{"formula": "aqueous Si–N bond cleavage in Si(OH)3-NHSiH3 (Si3N4 cluster model) by H2O with the assistance of H3PO4", "case": "3 additional explicit water molecules, 1 M etchant, associative mechanism", "xc": "LC-ωPBE-D3(BJ)/SMD//B3LYP-D4", "remark": "this method missed its lab check; in ωB97M-V/SMD it lies below a neighboring minimum, so is no barrier from that side", "G_rel of the 2nd TS (H transfer, 25 °C, reference: reactants at infinite separation) [kJ/mol]": 18.8}
{"formula": "the aqueous cleavage of the B-O bond of [B(OH)F2-OSiH3]⁻ (a cluster model of borosilicate glass) by water", "case": "3 further explicit waters, in pure water, dissociative path", "xc": "DLPNO-CCSD(T)/CBS//B3LYP-D4 plus ωB97M-V/SMD solvation", "remark": "this method missed its lab check; no saddle was found, so a constrained structure stands in for it; in ωB97M-V/SMD it lies below a neighboring minimum, so is no barrier from that side", "relative free energy of TS2 at 25 °C (B-O bond formation, separated reactants taken as zero) [kJ/mol]": 89.5}
{"formula": "H3PO4-aided aqueous reaction of water with the SiCN model cluster Si(CH2SiH3)(OH)2-NHSiH3 that breaks the Si–N bond", "case": "3 additional explicit water molecules, 1 M etchant, associative mechanism", "xc": "ωB97M-V/C-PCM//B3LYP-D4", "remark": "this method missed its lab check; in ωB97M-V/SMD it lies below a neighboring minimum, so is no barrier from that side", "G_rel of the 2nd TS (H transfer, 25 °C, reference: reactants at infinite separation) [kJ/mol]": 28.9}
{"formula": "aqueous cleavage of the Sn-O bond of Sn(OH)3-OGa(OH)2(H2O) (a cluster model of an oxide of In, Ga, Zn or Sn, such as IGZO or ITO) by HF with H3O⁺", "case": "explicit solvation by 3 extra waters, 1 molar etchant in preassociated form, bond from metal to entering group formed first", "xc": "ωB97M-V/C-PCM//B3LYP-D4", "remark": "this method missed its lab check; in ωB97M-V/SMD it lies below a neighboring minimum, so is no barrier from that side; includes the metal's uptake of water; the metal may hold too few waters; forms with a further bridge, which can be much lower, were left out", "G(TS2, 2 H transfers) − G(separated reactants) at 25 °C [kJ/mol]": -70.2}
{"formula": "Si–C bond cleavage in the SiC or SiCO cluster model Si(OH)3-CH2SiH3 by HF in aqueous solution", "case": "1 M etchant, +3 explicit H2O, dissociative route", "xc": "ωB97M-V/C-PCM//B3LYP-D4", "remark": "this method missed its lab check; in ωB97M-V/SMD it lies below a neighboring minimum, so is no barrier from that side", "ΔG(isolated reactants → transition state 2) for Si–C cleavage accompanied by H transfer at 25 °C [kJ/mol]": 162.3}
{"formula": "the aqueous cleavage of the Si-O bond of Si(OH)3-OH by HF", "case": "3 further explicit waters, etchant at 1 mol/L, associative path", "xc": "DLPNO-CCSD(T)/CBS//B3LYP-D4 plus ωB97M-V/SMD solvation", "remark": "this method missed its lab check; in ωB97M-V/SMD it lies below a neighboring minimum, so is no barrier from that side", "G_rel of the 2nd TS (H transfer, 25 °C, reference: reactants at infinite separation) [kJ/mol]": 35.0}
{"formula": "H3PO4-mediated Hf–O bond scission in the HfO2 model cluster Hf(OH)2F-OHf(OH)3 in water", "case": "extra explicit waters: 3, etchant: 1 M, path: new group binds to the metal first", "xc": "r2SCAN-D4/SMD//B3LYP-D4", "remark": "this method missed its lab check; in ωB97M-V/SMD it lies below a neighboring minimum, so is no barrier from that side; includes the metal's uptake of water; the metal may hold too few waters; forms with a further bridge, which can be much lower, were left out", "G_rel of the 2nd TS (H transfer, 25 °C, reference: reactants at infinite separation) [kJ/mol]": -93.6}
{"formula": "Si-N bond breaking by 2 HF (aqueous, Si3N4 cluster model SiF3-NHSiH3)", "case": "associative mechanism, 3 additional explicit waters, preformed etchant complex at 1 mol/L", "xc": "ωB97M-V/C-PCM//B3LYP-D4", "remark": "this method missed its lab check; in ωB97M-V/SMD it lies below a neighboring minimum, so is no barrier from that side", "G_rel of the 2nd TS (H transfer, 25 °C, reference: reactants at infinite separation) [kJ/mol]": 17.5}
{"formula": "aqueous etch step in which acid hydrolysis with H3O⁺ breaks the Si-N bond of Si(NH2)2-NH in silicon nitride modeled as the ring cluster Si(NH2)2NH(SiH2NH)", "case": "3 additional explicit water molecules, 1 M etchant, associative mechanism", "xc": "ωB97M-V/C-PCM//B3LYP-D4", "remark": "this method missed its lab check; in ωB97M-V/SMD it lies below a neighboring minimum, so is no barrier from that side", "G_rel of the 2nd TS (H transfer, 25 °C, reference: reactants at infinite separation) [kJ/mol]": -6.7, "G(TS3, 2 H transfers) − ΣG(isolated reactants) at 25 °C [kJ/mol]": -13.3}
{"formula": "OH⁻-induced Si–Si cleavage of SiF3-SiH3 in water (cluster model for Si)", "case": "3 additional explicit water molecules, 1 M etchant, associative mechanism", "xc": "ωB97M-V/C-PCM//B3LYP-D4", "remark": "this method missed its lab check; in ωB97M-V/SMD it lies below a neighboring minimum, so is no barrier from that side", "G(TS2, 2 H transfers) − G(separated reactants) at 25 °C [kJ/mol]": 10.4}
{"formula": "water attack on cluster-modeled SiO2 (Si(OSiH3)2(OH)-OSiH3) with Si-O bond rupture in aqueous solution", "case": "pure water, 3 explicit water molecules added, via the associative pathway", "xc": "ωB97M-V/SMD//B3LYP-D4", "remark": "this method missed its lab check; in ωB97M-V/SMD it lies below a neighboring minimum, so is no barrier from that side", "G_rel of the 2nd TS (H transfer, 25 °C, reference: reactants at infinite separation) [kJ/mol]": 77.4, "Gibbs free energy of TS3 (H transfer) relative to the separated reactants at 25 °C [kJ/mol]": 74.6}
{"formula": "aqueous cleavage of the Si-N bond of Si(NH2)2(OH)-NHSiH3 (a cluster model of silicon nitride) by NH2OH (by its O)", "case": "3 additional explicit water molecules, 1 M etchant, associative mechanism", "xc": "ωB97M-V/SMD//B3LYP-D4", "remark": "this method missed its lab check; in ωB97M-V/SMD it lies below a neighboring minimum, so is no barrier from that side", "G_rel of the 2nd TS (H transfer, 25 °C, reference: reactants at infinite separation) [kJ/mol]": 20.1}
{"formula": "aqueous-phase H3PO4 attack cleaving the B–O linkage of a BF2-OSi(OH)3 cluster representing borosilicate glass", "case": "3 additional explicit water molecules, 1 M etchant, associative mechanism", "xc": "ωB97M-V/C-PCM//B3LYP-D4", "remark": "this method missed its lab check; in ωB97M-V/SMD it lies below a neighboring minimum, so is no barrier from that side", "G(TS2, 2 H transfers) − G(separated reactants) at 25 °C [kJ/mol]": -14.6}
{"formula": "cleavage of the Si–O bond in Si(CH3)(OH)2-OH, a molecular model of low-k organosilicate glass, by aqueous HF + H3O⁺", "case": "associative mechanism, 3 additional explicit waters, preformed etchant complex at 1 mol/L", "xc": "ωB97M-V/SMD//B3LYP-D4", "remark": "this method missed its lab check; in ωB97M-V/SMD it lies below a neighboring minimum, so is no barrier from that side", "free energy of the second transition state (Si–O bond breaking) relative to the isolated reactants at 25 °C [kJ/mol]": 18.2}
{"formula": "aqueous Si–N bond cleavage in Si(NHSiH3)2(OH)-NHSiH3 (Si3N4 cluster model) by H2O with the assistance of HF", "case": "3 additional explicit water molecules, 1 M etchant, associative mechanism", "xc": "ωB97M-V/C-PCM//B3LYP-D4", "remark": "this method missed its lab check; in ωB97M-V/SMD it lies below a neighboring minimum, so is no barrier from that side", "free-energy change from the separated reactants to the second transition state (Si–N bond scission accompanied by hydrogen transfer) at 25 °C [kJ/mol]": 42.0}
{"formula": "reaction in water in which HF, acting with HCl, cleaves the Si–O bond of a Si(OH)2F-OSi(OH)3 cluster used to model SiO2", "case": "associative mechanism, 3 additional explicit waters, preformed etchant complex at 1 mol/L", "xc": "PBE0-D3(BJ)/SMD//B3LYP-D4", "remark": "this method missed its lab check; in ωB97M-V/SMD it lies below a neighboring minimum, so is no barrier from that side", "G_rel of the 2nd TS (H transfer, 25 °C, reference: reactants at infinite separation) [kJ/mol]": 20.5}
{"formula": "HF2⁻ attack on the phosphosilicate glass (PSG) model cluster PO(OH)2-OPO(OH)2 in water with rupture of the P–O bond", "case": "3 additional explicit water molecules, 1 M etchant, associative mechanism", "xc": "LC-ωPBE-D3(BJ)/SMD//B3LYP-D4", "remark": "this method missed its lab check; in ωB97M-V/SMD it lies below a neighboring minimum, so is no barrier from that side", "G_rel of the 2nd TS (H transfer, 25 °C, reference: reactants at infinite separation) [kJ/mol]": 9.0}
{"formula": "the aqueous cleavage of the Si-O bond of Si(OSiH3)2(CH3)-OSiH3 (a cluster model of a low-k organosilicate) by water (helped by H2PO4⁻)", "case": "3 further explicit waters, etchant at 1 mol/L, associative path", "xc": "PBE0-D3(BJ)/SMD//B3LYP-D4", "remark": "this method missed its lab check; in ωB97M-V/SMD it lies below a neighboring minimum, so is no barrier from that side", "G_rel of the 2nd TS (H transfer, 25 °C, reference: reactants at infinite separation) [kJ/mol]": 72.1}
{"formula": "aqueous Si-O scission with OH⁻ as the etching species (Si(OH)3-OSi(OH)3 cluster for SiO2)", "case": "6 additional explicit water molecules, 1 M etchant, associative mechanism", "xc": "ωB97M-V/C-PCM//B3LYP-D4", "remark": "this method missed its lab check; in ωB97M-V/SMD it lies below a neighboring minimum, so is no barrier from that side", "G(TS2, 2 H transfers) − G(separated reactants) at 25 °C [kJ/mol]": 20.7}
{"formula": "F⁻-induced Si–Ge bond scission in the SiGe model cluster Si(GeH3)2(OH)-GeH3 in water", "case": "3 additional explicit water molecules, 1 M etchant, associative mechanism", "xc": "PBE0-D3(BJ)/SMD//B3LYP-D4", "remark": "this method missed its lab check; no saddle was found, so a constrained structure stands in for it", "free energy of the second transition state (Si–Ge bond breaking) relative to the isolated reactants at 25 °C [kJ/mol]": 51.9}
{"formula": "Si–N bond cleavage by aqueous NH2O⁻ in the silicon nitride cluster model Si(NHSiH3)2F-NHSiH3", "case": "3 additional explicit water molecules, 1 M etchant, associative mechanism", "xc": "LC-ωPBE-D3(BJ)/SMD//B3LYP-D4", "remark": "this method missed its lab check; in ωB97M-V/SMD it lies below a neighboring minimum, so is no barrier from that side", "G_rel of the 2nd TS (H transfer, 25 °C, reference: reactants at infinite separation) [kJ/mol]": 25.5}
{"formula": "F⁻-induced Si–O bond scission in the SiO2 model cluster Si(OH)F2-OSiH3 in water", "case": "2 additional explicit water molecules, 1 M etchant, associative mechanism", "xc": "r2SCAN-D4/SMD//B3LYP-D4", "remark": "this method missed its lab check; in ωB97M-V/SMD it lies below a neighboring minimum, so is no barrier from that side", "relative free energy of TS2 at 25 °C (Si-O bond formation, separated reactants taken as zero) [kJ/mol]": -1.1}
{"formula": "H3PO4-aided aqueous reaction of water with the SiO2 model cluster Si(OSiH3)2F-OSiH3 that breaks the Si–O bond", "case": "3 additional explicit water molecules, 1 M etchant, associative mechanism", "xc": "r2SCAN-D4/SMD//B3LYP-D4", "remark": "this method missed its lab check; in ωB97M-V/SMD it lies below a neighboring minimum, so is no barrier from that side", "G_rel of the 2nd TS (H transfer, 25 °C, reference: reactants at infinite separation) [kJ/mol]": 44.6, "Gibbs free energy of TS3 (H transfer) relative to the separated reactants at 25 °C [kJ/mol]": 47.6, "Gibbs free energy change at 25 °C on going from the separated reactants to transition state 4 (breaking of the Si-O bond) [kJ/mol]": 56.2}
{"formula": "aqueous Si-Ge scission with HF2⁻ as the etching species (SiH2(GeH3)-GeH3 cluster for SiGe)", "case": "3 additional explicit water molecules, 1 M etchant, associative mechanism", "xc": "LC-ωPBE-D3(BJ)/SMD//B3LYP-D4", "remark": "this method missed its lab check; no saddle was found, so a constrained structure stands in for it", "free energy of the second transition state (Si–Ge bond breaking) relative to the isolated reactants at 25 °C [kJ/mol]": 100.4}
{"formula": "aqueous-phase Si–O bond cleavage by H2O in a Si(CH3)2F-OSiH3 cluster model of low-k organosilicate glass", "case": "pure water, 3 explicit water molecules added, via the associative pathway", "xc": "ωB97M-V/SMD//B3LYP-D4", "remark": "this method missed its lab check; in ωB97M-V/SMD it lies below a neighboring minimum, so is no barrier from that side", "free-energy change from the separated reactants to the second transition state (Si–O bond scission accompanied by hydrogen transfer) at 25 °C [kJ/mol]": 89.4}
{"formula": "HF-mediated Si–O bond scission in the SiO2 model cluster Si(OH)3-OSiH3 in water", "case": "2 additional explicit water molecules, 1 M etchant, associative mechanism", "xc": "ωB97M-V/C-PCM//B3LYP-D4", "remark": "this method missed its lab check; in ωB97M-V/SMD it lies below a neighboring minimum, so is no barrier from that side", "G_rel of the 2nd TS (H transfer, 25 °C, reference: reactants at infinite separation) [kJ/mol]": 51.3, "TS3 free energy vs. free reactants (Si-O bond rupture, 25 °C) [kJ/mol]": 42.9}
{"formula": "aqueous-phase Si–H scission of SiHF2-H by the HF2⁻ ion", "case": "3 additional explicit water molecules, 1 M etchant, associative mechanism", "xc": "ωB97M-V/SMD//B3LYP-D4", "remark": "this method missed its lab check; in ωB97M-V/SMD it lies below a neighboring minimum, so is no barrier from that side", "Gibbs free energy of TS2 (Si–F bond formation with H transfer) relative to the separated reactants at 25 °C [kJ/mol]": 16.6}
{"formula": "aqueous Si–N bond cleavage in SiF3-N(SiH3)2 (Si3N4 cluster model) by H2O with the assistance of H3PO4", "case": "3 additional explicit water molecules, 1 M etchant, associative mechanism", "xc": "ωB97M-V/C-PCM//B3LYP-D4", "remark": "this method missed its lab check; in ωB97M-V/SMD it lies below a neighboring minimum, so is no barrier from that side", "G(TS2, 2 H transfers) − G(separated reactants) at 25 °C [kJ/mol]": 42.0}
{"formula": "H3O⁺-assisted cleavage of the Si–O bond by HF in water for the Si(OSiH3)3-OSiH3 cluster model of SiO2", "case": "associative mechanism, 3 additional explicit waters, preformed etchant complex at 1 mol/L", "xc": "LC-ωPBE-D3(BJ)/SMD//B3LYP-D4", "remark": "this method missed its lab check; in ωB97M-V/SMD it lies below a neighboring minimum, so is no barrier from that side", "G_rel of the 2nd TS (H transfer, 25 °C, reference: reactants at infinite separation) [kJ/mol]": 68.3, "TS3 free energy vs. free reactants (Si-O bond rupture, 25 °C) [kJ/mol]": 62.8}
{"formula": "the aqueous cleavage of the Si-N bond of Si(NH2)3-NH2 (a cluster model of silicon nitride) by water (helped by H2SO4)", "case": "3 further explicit waters, etchant at 1 mol/L, its parts already together, associative path", "xc": "r2SCAN-D4/SMD//B3LYP-D4", "remark": "this method missed its lab check; in ωB97M-V/SMD it lies below a neighboring minimum, so is no barrier from that side", "G_rel of the 2nd TS (H transfer, 25 °C, reference: reactants at infinite separation) [kJ/mol]": -83.8}
{"formula": "the aqueous cleavage of the Si-N bond of Si(NHSiH3)2(NH2)-NH2 (a cluster model of silicon nitride) by OH⁻", "case": "3 further explicit waters, etchant at 1 mol/L, associative path", "xc": "ωB97M-V/SMD//B3LYP-D4", "remark": "this method missed its lab check; in ωB97M-V/SMD it lies below a neighboring minimum, so is no barrier from that side", "G_rel of the 2nd TS (H transfer, 25 °C, reference: reactants at infinite separation) [kJ/mol]": 38.5, "TS3 free energy vs. free reactants (Si-N bond rupture, 25 °C) [kJ/mol]": 12.3}
{"formula": "the aqueous cleavage of the Si-N bond of Si(OH)-NH at a corner of the cage Si4(NH)6, whose other corners bear H (a cluster model of silicon nitride) by acid hydrolysis with H3O⁺", "case": "3 further explicit waters, etchant at 1 mol/L, associative path", "xc": "ωB97M-V/C-PCM//B3LYP-D4", "remark": "this method missed its lab check; in ωB97M-V/SMD it lies below a neighboring minimum, so is no barrier from that side", "free-energy change from the separated reactants to the second transition state (Si–N bond scission accompanied by hydrogen transfer) at 25 °C [kJ/mol]": -18.3}